DFT results

Compound & Symmetry & Functional & Volume [Å³/atom] \\
\hline
Sr2CuGaO3S & P4/nmm & DFT-PBEsol & 14.4 \\
tetragonal VGeO$_4$ & #82 & r2SCAN+D3(BJ)-ATM & 17.3 \\
hexagonal Hf$_3$Zr$_3$GaBi$_2$ & #189 & DFT-r2SCAN & 22.3 \\
tetragonal SrCu$_2$O$_2$ & #141 & DFT-PBEsol & 14.3 \\